Relaxed structures from a DFT study of interstitial Ag at the Te core of the 30° Shockley partial in CdTe (F-43m)

They can include metastable forms and reference structures, such as a clean host or a free molecule. Learned potentials proposed many of the starting structures, and made any amorphous part.

Carriers that the clean core traps (288 Cd and 288 Te atoms, charge -2), relaxed in r2SCAN:
576
Lattice="24.8616 -22.7179 1.0841 23.4425 22.7179 -1.3517 0 0 18.5481" pbc="T T T"
Cd 33.178 11.874 -0.666
Te 30.519 10.888 -0.551
Cd 17.087 11.752 -0.552
Te 17.126 14.612 -0.551
Te 19.814 7.052 -0.49
Te 27.888 7.087 -0.455
Cd 30.543 8.061 -0.529
Te 22.48 10.842 -0.488
Cd 25.155 11.8 -0.489
Te 25.175 14.64 -0.464
Cd 19.814 15.552 -0.474
Cd 27.85 15.614 -0.507
Cd 27.96 4.254 -0.358
Cd 22.489 7.997 -0.449
Te 19.883 18.403 -0.392
Te 27.898 18.447 -0.421
Cd 22.575 19.371 -0.373
Te 30.877 -0.51 -0.129
Cd 17.449 0.373 -0.054
Cd 25.52 0.467 -0.137
Cd 33.493 0.511 -0.124
Te 20.354 -4.251 0.127
Cd 31.102 -3.352 0.108
Cd 23.014 -3.312 0.06
Te 36.621 -4.217 0.208
Te 17.764 -8.035 0.345
Cd 36.602 -7.099 0.326
Cd 15.044 -3.247 0.344
Cd 12.416 -7.074 0.614
Cd 39.331 -3.39 0.606
Te 9.738 -8.03 0.731
Te 12.399 -4.278 0.69
Cd 7.136 -3.279 0.848
Te 39.592 -0.51 0.901
Te 47.589 -0.5 0.852
Cd 44.94 0.465 0.912
Te 7.234 -0.447 0.962
Cd 4.598 0.502 1.084
Te 4.871 3.334 1.325
Cd 7.594 4.255 1.335
Cd 39.952 4.378 1.32
Te 7.654 7.106 1.44
Te 39.927 7.182 1.407
Cd 37.234 0.757 1.567
Te 13.119 3.176 1.616
Te 37.251 3.516 1.636
Cd 10.373 7.977 1.553
Cd 34.536 8.134 1.627
Te 34.531 10.945 1.644
Cd 13.072 11.782 1.643
Te 15.764 7.029 1.735
Cd 15.778 4.165 1.784
Te 31.9 7.118 1.786
Cd 18.442 7.97 1.821
Te 18.446 10.826 1.773
Te 26.505 10.864 1.828
Cd 21.125 11.772 1.828
Cd 29.173 11.834 1.772
Te 21.158 14.62 1.845
Te 29.182 14.664 1.805
Te 21.267 3.298 1.936
Cd 31.939 4.294 1.869
Te 23.86 7.076 1.876
Cd 26.528 8.028 1.861
Cd 23.839 15.58 1.858
Te 23.898 18.422 1.94
Cd 26.581 19.402 1.905
Cd 13.598 0.307 1.987
Te 29.312 3.292 1.967
Cd 23.932 4.237 1.97
Te 26.874 -0.492 2.191
Te 34.872 -0.507 2.207
Cd 21.511 0.471 2.174
Cd 29.525 0.464 2.175
Te 18.873 -0.487 2.259
Cd 24.397 -18.446 2.44
Te 24.378 -4.257 2.382
Te 32.492 -4.27 2.441
Cd 27.049 -3.326 2.373
Te 21.714 -19.422 2.512
Te 24.47 -15.608 2.527
Cd 27.158 -14.658 2.5
Te 27.175 -11.816 2.523
Cd 29.864 -10.887 2.539
Te 21.78 -8.028 2.543
Te 29.848 -8.039 2.494
Cd 24.453 -7.091 2.484
Cd 35.187 -3.377 2.493
Cd 19.007 -3.31 2.453
Cd 19.172 -14.617 2.621
Te 35.246 -11.874 2.621
Cd 21.821 -10.855 2.568
Cd 32.54 -7.131 2.551
Te 16.369 -4.286 2.628
Te 19.144 -11.798 2.666
Te 37.948 -8.064 2.658
Cd 16.419 -7.095 2.672
Cd 13.771 -10.849 2.848
Cd 40.645 -7.163 2.849
Te 13.752 -8.038 2.915
Te 40.702 -4.297 2.923
Cd 43.412 -3.372 3.013
Cd 11.123 -3.276 3.036
Cd 8.411 -7.074 3.058
Te 8.44 -4.255 3.147
Te 43.593 -0.52 3.22
Cd 40.978 0.509 3.226
Te 11.188 -0.472 3.327
Cd 8.578 0.537 3.261
Te 3.267 -0.474 3.396
Cd 0.618 0.48 3.447
Te 41.183 3.317 3.623
Te 8.949 3.345 3.661
Cd 38.587 8.12 3.739
Cd 11.72 4.176 3.864
Te 11.702 7.041 3.896
Te 35.9 7.217 3.936
Cd 35.857 4.419 3.967
Cd 14.4 7.949 4.05
Te 14.41 10.821 3.976
Cd 33.179 11.876 3.971
Te 17.213 3.278 4.146
Cd 30.543 8.062 4.107
Te 22.481 10.847 4.15
Te 30.52 10.889 4.085
Cd 17.093 11.758 4.089
Cd 25.156 11.803 4.149
Te 17.128 14.617 4.088
Cd 27.851 15.615 4.13
Te 33.287 3.319 4.196
Cd 19.882 4.219 4.244
Te 19.818 7.065 4.154
Te 27.888 7.087 4.181
Cd 22.494 8.004 4.191
Te 25.176 14.642 4.173
Cd 19.817 15.554 4.165
Te 19.883 18.404 4.246
Te 27.899 18.448 4.213
Te 25.305 3.297 4.299
Cd 27.959 4.254 4.277
Cd 22.575 19.371 4.266
Te 14.904 -0.504 4.498
Te 22.872 -0.482 4.502
Te 30.876 -0.509 4.508
Cd 25.523 0.468 4.498
Cd 33.493 0.511 4.514
Cd 17.526 0.469 4.582
Cd 28.407 -18.443 4.732
Te 28.417 -4.265 4.702
Cd 23.023 -3.312 4.697
Cd 31.1 -3.35 4.744
Te 25.71 -19.403 4.753
Cd 20.425 -18.436 4.838
Te 28.489 -15.599 4.816
Cd 31.191 -14.673 4.847
Cd 25.831 -10.873 4.841
Te 25.804 -8.034 4.805
Cd 28.485 -7.108 4.806
Te 20.366 -4.261 4.77
Te 36.621 -4.22 4.845
Te 20.469 -15.606 4.932
Cd 23.15 -14.649 4.85
Te 23.151 -11.815 4.883
Te 31.213 -11.822 4.861
Cd 33.916 -10.921 4.941
Te 33.915 -8.054 4.877
Cd 20.432 -7.085 4.865
Cd 15.027 -3.281 4.946
Cd 17.801 -10.858 4.994
Te 17.769 -8.042 4.985
Cd 36.601 -7.102 4.961
Te 15.12 -11.785 5.155
Cd 39.331 -3.391 5.242
Cd 12.418 -7.083 5.251
Te 12.394 -4.278 5.349
Te 9.737 -8.026 5.369
Cd 7.138 -3.284 5.477
Te 39.592 -0.511 5.538
Te 47.586 -0.501 5.491
Cd 44.937 0.465 5.549
Te 7.249 -0.451 5.586
Cd 4.611 0.504 5.719
Cd 12.493 0.303 5.827
Te 4.882 3.335 5.961
Cd 7.61 4.249 5.993
Cd 39.952 4.378 5.957
Te 39.927 7.182 6.044
Te 7.66 7.102 6.085
Cd 37.234 0.757 6.203
Te 13.034 3.165 6.183
Cd 10.383 7.958 6.237
Te 37.252 3.516 6.273
Cd 34.536 8.134 6.263
Te 34.531 10.946 6.28
Cd 13.067 11.787 6.281
Cd 15.746 4.07 6.441
Te 15.74 6.965 6.377
Te 31.899 7.118 6.423
Te 18.437 10.806 6.411
Cd 29.174 11.832 6.409
Te 29.179 14.661 6.442
Cd 31.938 4.294 6.506
Te 23.864 7.077 6.513
Cd 18.409 7.944 6.462
Cd 26.532 8.028 6.498
Te 26.506 10.864 6.465
Cd 21.116 11.762 6.466
Te 21.155 14.612 6.483
Cd 23.835 15.577 6.495
Cd 26.584 19.4 6.542
Te 21.275 3.297 6.578
Te 29.31 3.292 6.604
Cd 23.938 4.238 6.609
Te 23.9 18.42 6.577
Te 26.872 -0.491 6.829
Te 34.873 -0.507 6.844
Cd 21.52 0.468 6.808
Cd 29.523 0.465 6.813
Te 18.883 -0.48 6.892
Te 24.379 -4.256 7.023
Cd 27.05 -3.326 7.012
Te 21.712 -19.422 7.149
Cd 24.395 -18.445 7.077
Cd 27.156 -14.657 7.135
Te 29.848 -8.037 7.129
Cd 24.453 -7.09 7.122
Te 32.492 -4.269 7.076
Cd 35.188 -3.377 7.129
Cd 18.991 -3.307 7.073
Te 24.469 -15.608 7.163
Te 27.174 -11.815 7.159
Cd 21.821 -10.855 7.207
Cd 29.862 -10.885 7.173
Te 21.78 -8.028 7.185
Cd 32.539 -7.128 7.182
Cd 19.173 -14.618 7.26
Te 35.248 -11.886 7.271
Te 19.145 -11.799 7.306
Te 37.947 -8.061 7.296
Cd 16.42 -7.08 7.301
Te 16.356 -4.275 7.259
Cd 13.771 -10.846 7.484
Cd 40.645 -7.161 7.487
Te 13.755 -8.036 7.553
Te 40.701 -4.296 7.56
Cd 8.406 -7.075 7.698
Cd 43.411 -3.371 7.65
Cd 11.084 -3.216 7.666
Te 8.426 -4.259 7.787
Te 43.592 -0.52 7.858
Cd 8.644 0.429 7.9
Cd 40.977 0.509 7.863
Te 3.272 -0.475 8.026
Cd 0.621 0.48 8.081
Te 11.233 -0.485 8.157
Te 8.931 3.281 8.31
Te 41.183 3.317 8.26
Cd 38.587 8.121 8.375
Cd 11.703 4.032 8.523
Te 11.71 6.945 8.549
Cd 35.856 4.42 8.604
Te 35.9 7.218 8.573
Te 14.404 10.809 8.607
Cd 33.178 11.874 8.608
Cd 14.381 7.937 8.673
Cd 30.543 8.061 8.745
Te 30.519 10.888 8.723
Cd 17.087 11.752 8.722
Te 17.126 14.612 8.723
Te 17.201 3.226 8.791
Te 33.286 3.319 8.832
Te 19.814 7.052 8.784
Te 27.888 7.086 8.819
Cd 22.489 7.997 8.825
Te 22.48 10.842 8.786
Cd 25.155 11.8 8.785
Te 25.175 14.639 8.81
Cd 19.814 15.552 8.801
Cd 27.85 15.614 8.768
Te 25.306 3.296 8.938
Cd 19.853 4.202 8.873
Cd 27.96 4.254 8.916
Te 19.883 18.403 8.882
Te 27.898 18.447 8.853
Cd 22.575 19.371 8.901
Te 14.865 -0.557 8.964
Te 22.868 -0.481 9.144
Te 30.877 -0.51 9.145
Cd 25.52 0.466 9.137
Cd 17.449 0.373 9.221
Cd 33.493 0.511 9.15
Te 28.419 -4.266 9.339
Cd 23.014 -3.312 9.334
Te 25.711 -19.404 9.388
Cd 28.407 -18.444 9.364
Te 25.805 -8.035 9.443
Cd 28.487 -7.109 9.443
Te 20.354 -4.251 9.401
Cd 31.102 -3.352 9.382
Cd 20.425 -18.437 9.476
Te 28.485 -15.6 9.451
Cd 23.151 -14.65 9.488
Cd 31.182 -14.667 9.48
Te 23.153 -11.816 9.521
Te 31.21 -11.816 9.496
Cd 25.833 -10.874 9.479
Te 33.913 -8.042 9.512
Cd 20.427 -7.075 9.503
Te 36.621 -4.217 9.482
Te 20.47 -15.607 9.569
Cd 17.8 -10.852 9.63
Cd 33.91 -10.905 9.571
Te 17.764 -8.035 9.619
Cd 36.602 -7.099 9.6
Cd 15.044 -3.247 9.619
Te 15.12 -11.784 9.791
Cd 12.416 -7.074 9.888
Cd 39.331 -3.39 9.88
Te 9.738 -8.03 10.005
Te 12.399 -4.278 9.964
Cd 7.135 -3.279 10.122
Te 47.589 -0.5 10.126
Te 39.592 -0.51 10.175
Te 7.233 -0.447 10.236
Cd 44.94 0.465 10.186
Cd 4.597 0.502 10.358
Te 4.871 3.334 10.599
Cd 7.594 4.254 10.609
Cd 39.952 4.378 10.594
Te 7.654 7.106 10.714
Te 39.927 7.182 10.681
Cd 37.234 0.757 10.841
Cd 10.373 7.977 10.827
Te 13.119 3.176 10.89
Te 37.251 3.516 10.91
Cd 34.536 8.133 10.901
Te 34.53 10.945 10.918
Cd 13.072 11.782 10.917
Te 15.764 7.029 11.01
Te 18.446 10.826 11.047
Cd 29.173 11.834 11.046
Cd 15.778 4.164 11.059
Cd 31.939 4.294 11.144
Te 31.9 7.118 11.06
Cd 18.442 7.97 11.095
Cd 26.528 8.028 11.135
Te 26.505 10.864 11.102
Cd 21.125 11.772 11.102
Te 21.158 14.62 11.119
Te 29.182 14.664 11.079
Cd 23.838 15.58 11.132
Te 21.267 3.298 11.21
Te 29.312 3.292 11.241
Cd 23.932 4.237 11.244
Te 23.86 7.076 11.15
Te 23.898 18.422 11.214
Cd 26.581 19.402 11.179
Cd 13.592 0.307 11.261
Cd 21.512 0.471 11.448
Cd 29.525 0.464 11.449
Te 18.874 -0.487 11.533
Te 26.874 -0.492 11.465
Te 34.872 -0.507 11.481
Cd 27.049 -3.326 11.647
Cd 24.397 -18.446 11.714
Te 24.378 -4.257 11.656
Te 32.492 -4.27 11.715
Cd 19.007 -3.31 11.727
Te 21.714 -19.422 11.786
Te 24.47 -15.608 11.801
Cd 27.158 -14.658 11.774
Te 27.174 -11.816 11.797
Cd 21.821 -10.855 11.842
Cd 29.863 -10.887 11.813
Te 21.78 -8.028 11.817
Te 29.848 -8.038 11.768
Cd 24.453 -7.091 11.758
Cd 32.54 -7.131 11.825
Cd 35.187 -3.377 11.767
Cd 19.172 -14.617 11.895
Te 35.246 -11.874 11.895
Te 19.144 -11.798 11.94
Te 37.948 -8.064 11.932
Cd 16.42 -7.096 11.946
Te 16.37 -4.287 11.902
Cd 13.771 -10.849 12.122
Cd 40.645 -7.163 12.123
Te 13.752 -8.039 12.189
Te 40.702 -4.297 12.197
Cd 8.411 -7.074 12.332
Cd 43.412 -3.372 12.287
Cd 11.123 -3.277 12.31
Te 8.44 -4.256 12.422
Te 43.593 -0.52 12.494
Cd 8.578 0.537 12.536
Cd 40.978 0.509 12.5
Te 11.187 -0.474 12.604
Te 3.267 -0.474 12.67
Cd 0.617 0.48 12.721
Te 8.949 3.345 12.935
Te 41.183 3.317 12.897
Cd 38.587 8.12 13.013
Cd 11.72 4.177 13.138
Cd 35.857 4.419 13.241
Te 11.702 7.042 13.17
Te 35.9 7.217 13.21
Te 14.41 10.821 13.25
Cd 33.179 11.876 13.245
Cd 14.4 7.949 13.324
Te 17.213 3.277 13.42
Te 19.818 7.065 13.428
Cd 30.543 8.062 13.381
Te 22.481 10.847 13.424
Te 30.52 10.889 13.359
Cd 17.093 11.758 13.363
Cd 25.156 11.803 13.423
Te 17.128 14.617 13.362
Te 25.176 14.642 13.447
Cd 19.817 15.554 13.439
Cd 27.851 15.615 13.404
Te 33.287 3.319 13.47
Cd 19.881 4.218 13.518
Te 27.888 7.087 13.455
Cd 22.494 8.004 13.465
Te 19.883 18.405 13.521
Te 27.899 18.448 13.487
Cd 22.575 19.371 13.54
Te 25.305 3.297 13.573
Cd 27.959 4.254 13.552
Te 14.905 -0.506 13.769
Te 22.872 -0.482 13.776
Te 30.876 -0.509 13.783
Cd 25.523 0.468 13.772
Cd 33.493 0.511 13.788
Cd 17.526 0.469 13.855
Te 25.71 -19.403 14.027
Cd 28.407 -18.443 14.006
Te 20.367 -4.261 14.044
Te 28.417 -4.265 13.976
Cd 23.023 -3.312 13.971
Cd 31.1 -3.35 14.018
Cd 20.424 -18.436 14.112
Te 28.489 -15.599 14.09
Cd 31.191 -14.673 14.121
Cd 23.15 -14.649 14.125
Te 31.213 -11.822 14.135
Cd 25.831 -10.873 14.115
Te 25.804 -8.034 14.08
Cd 20.432 -7.085 14.139
Cd 28.484 -7.108 14.08
Te 36.621 -4.22 14.119
Te 20.469 -15.606 14.206
Te 23.151 -11.815 14.158
Cd 33.916 -10.922 14.215
Te 33.915 -8.054 14.151
Cd 36.601 -7.102 14.235
Cd 15.027 -3.282 14.219
Cd 17.801 -10.859 14.268
Te 17.769 -8.042 14.26
Te 15.12 -11.785 14.429
Cd 12.419 -7.084 14.525
Cd 39.331 -3.391 14.516
Te 9.737 -8.026 14.644
Te 12.395 -4.279 14.623
Cd 7.138 -3.284 14.751
Te 39.592 -0.511 14.811
Te 47.586 -0.501 14.765
Cd 44.937 0.465 14.823
Te 7.248 -0.45 14.86
Cd 4.61 0.504 14.993
Cd 12.498 0.304 15.101
Te 4.882 3.335 15.235
Cd 39.952 4.378 15.231
Cd 7.61 4.249 15.267
Te 39.927 7.182 15.318
Te 7.66 7.102 15.359
Cd 37.234 0.757 15.477
Te 13.035 3.167 15.457
Te 37.252 3.516 15.547
Cd 10.383 7.958 15.511
Cd 34.536 8.134 15.537
Te 34.531 10.946 15.554
Cd 13.067 11.787 15.555
Cd 15.746 4.071 15.716
Te 15.74 6.965 15.651
Te 31.899 7.118 15.697
Cd 18.41 7.945 15.736
Te 18.437 10.806 15.685
Te 26.506 10.864 15.739
Cd 21.116 11.762 15.74
Cd 29.174 11.832 15.683
Te 29.179 14.661 15.716
Cd 31.938 4.295 15.78
Te 23.864 7.077 15.787
Cd 26.532 8.028 15.773
Te 21.155 14.612 15.757
Cd 23.835 15.577 15.769
Cd 26.583 19.4 15.816
Te 21.275 3.297 15.852
Te 29.31 3.292 15.878
Cd 23.938 4.238 15.883
Te 23.9 18.42 15.851
Te 26.872 -0.491 16.103
Te 34.873 -0.507 16.118
Cd 21.521 0.469 16.082
Cd 29.523 0.465 16.087
Te 18.883 -0.48 16.165
Te 24.379 -4.256 16.297
Te 32.492 -4.269 16.35
Cd 18.992 -3.307 16.347
Cd 27.05 -3.326 16.286
Te 21.712 -19.422 16.423
Cd 24.395 -18.445 16.351
Te 24.469 -15.608 16.437
Cd 27.156 -14.657 16.409
Te 27.174 -11.815 16.433
Cd 29.862 -10.885 16.447
Te 29.848 -8.037 16.403
Cd 24.453 -7.09 16.396
Cd 35.188 -3.377 16.403
Cd 19.173 -14.617 16.534
Te 35.248 -11.886 16.545
Cd 21.821 -10.855 16.481
Te 21.78 -8.028 16.459
Cd 32.539 -7.128 16.456
Te 16.356 -4.275 16.533
Te 19.145 -11.799 16.58
Te 37.947 -8.061 16.57
Cd 16.42 -7.08 16.575
Cd 13.771 -10.845 16.758
Te 13.755 -8.036 16.828
Cd 40.645 -7.161 16.761
Te 40.701 -4.296 16.834
Cd 43.411 -3.371 16.924
Cd 11.084 -3.216 16.94
Cd 8.406 -7.075 16.972
Te 8.426 -4.259 17.06
Te 43.592 -0.52 17.132
Cd 40.977 0.509 17.137
Cd 8.645 0.43 17.174
Te 3.272 -0.475 17.301
Te 11.234 -0.485 17.429
Cd 0.621 0.48 17.355
Te 41.183 3.317 17.534
Te 8.931 3.282 17.584
Cd 38.587 8.121 17.649
Cd 11.704 4.032 17.797
Te 11.711 6.946 17.823
Te 35.9 7.218 17.847
Cd 35.856 4.42 17.878
Cd 14.381 7.937 17.947
Te 14.404 10.809 17.882
Te 17.201 3.226 18.065
Te 33.286 3.32 18.106
Cd 19.854 4.202 18.147
Te 14.865 -0.557 18.236
Te 25.306 3.296 18.213
Te 22.868 -0.481 18.418
Cd 28.407 -18.444 18.638
Te 28.419 -4.266 18.613
Te 25.711 -19.404 18.663
Te 28.485 -15.6 18.725
Te 25.805 -8.035 18.717
Cd 28.487 -7.109 18.717
Cd 20.425 -18.437 18.75
Te 20.47 -15.607 18.844
Cd 23.151 -14.65 18.762
Cd 31.182 -14.667 18.754
Te 23.153 -11.816 18.795
Te 31.21 -11.816 18.77
Cd 25.833 -10.874 18.753
Cd 33.91 -10.905 18.845
Te 33.913 -8.042 18.786
Cd 20.427 -7.076 18.777
Cd 17.8 -10.852 18.904
Te 15.12 -11.783 19.065
